NpAgH₂Cl₈ (space group P1̄, triclinic) by r²SCAN+rVV10 shifted to the HSE06 gap => calculated E_onset − Eg 0.00 eV, E_onset (direct absorption, α = 10/μm) 1.54 eV, α at 589 nm (direct transitions only) 2.2 per μm, ideal solar cell efficiency for a 0.5 μm thick absorber with direct absorption only 29.8 %